{"formula": "amorphous InGaZnO4", "case": "O atom (bonded to 3 In and 1 Ga; 3.47 Å from the defect) at interstitial H (charge +1; as a hydroxyl; nearest metals Ga at 2.3 Å, In at 2.6 Å, Ga at 2.6 Å, Zn at 2.7 Å and Ga at 2.9 Å)", "xc": "LAK on r2SCAN geometries", "remark": "such values missed their lab check; a learned potential made the glass", "quadrupole coupling C_Q of ¹⁷O [MHz]": -1.61}